Computed values

[optB88-vdW//rev-vdW-DF2] splitting of Al(CH3)3* into Al(CH3)2* and CH3* on the (0001) face of ruthenium with preadsorbed fluorine at 11.8 × 10¹⁴ cm⁻², 1.02 nm² cell (remark: the same calculation in rev-vdW-DF2 missed its lab check on clean surfaces' barriers; it may split as it lands; no saddle, as the path falls straight to the products; the top lies below the separated reactants or products): top of the proposed energy profile, referenced to the adsorbed reactant = -0.27 eV